DFT results

crystal & symmetry & system & method & remark & result \\
\hline
gaseous CuCl(CO)⁺ & - & doublet, cation of: carbonylchlorocopper & ωB97X-D3(BJ) & - & zero-point vibrational energy (ZPVE) 0.226 eV \\
reactant complex of the gas-phase abstraction Pt(MeCp)(CH3)3 + CH3 → Pt(MeCp)(CH2)(CH3)2 + CH4 & - & doublet & PBE0-D3(BJ)//ωB97X-D3(BJ) & not checked against measurements & enthalpy change from the free reactants at 298 K -4.2 kJ mol⁻¹ \\
O_i in a-Ga$_2$O$_3$ & - & at a site where it rests at charge 0 as a peroxide ion, with O bonded to Ga at 1.95 Å, Ga at 2.01 Å, and O bonded to Ga at 2.02 Å, Ga at 2.13 Å & HSE06 & a learned potential made the glass; not checked against measurements, and a related check on crystals missed; one site in one model & (0/-2) charge transition level above the VBM 1.96 eV \\
decomposition of surface-bound WO$_2$ to surface-bound WO and oxygen adatom on W(110) & - & - & RPBE//rev-vdW-DF2 & - & transition-state energy relative to the adsorbed reactant 1.16 eV; E$_a$,app (from the gas-phase reactant) -4.18 eV \\
[Sn(C$_2$H$_3$N$_3$)(H$_2$O)$_3$]2+ (solvent: water) & - & distorted seesaw, singlet, ligand bound by 1 ring N, protonated at ring N; ligand, in any protonation state: 1,2,4-triazole & ωB97M-V/SMD//B3LYP-D4 with no outer waters & - & IAO charge on Sn 1.23 e; intrinsic atomic orbital charge on the 1,2,4-triazole ligand 0.28 e; IAO charge per coordinated H2O (avg.) 0.16 e; intrinsic atomic orbital (IAO) charge of the most positive hydrogen 0.445 e \\
NiSi & Pnma & Fe on Ni's site & r2SCAN & - & Fe Bader charge -0.46 e; magnetic moment on the Fe atom 0.0 Bohr magnetons; relaxation volume -0.8 Å³; minimum Fe-Si distance 2.23 Å; minimum Fe-Ni distance 2.65 Å \\
one Ag atom on free-standing graphene with a divacancy & - & where it lands, in a periodic sheet of 70 atoms & r²SCAN+rVV10 & - & WF, atom side 4.27 eV \\
Cl- and NH-capped β-Si$_3$N$_4$(0001) (6.0 and 6.0 sites/nm², respectively) & - & reaction Cl* + aniline → NHPh* + HCl, 1.50 nm² cell, gas at 10 Pa & transition-state theory on HSE06-D3(BJ)//r²SCAN+rVV10 & r2SCAN+rVV10 missed its lab check on sticking probabilities & log10 of the net turnover frequency in s⁻¹ at 150 °C, neglecting competing reactions -18.5; log10 of the net turnover frequency in s⁻¹ at 250 °C, neglecting competing reactions -15.3; log10 of the net turnover frequency in s⁻¹ at 350 °C, neglecting competing reactions -13.1; log10 of the net turnover frequency in s⁻¹ at 450 °C, neglecting competing reactions -11.5 \\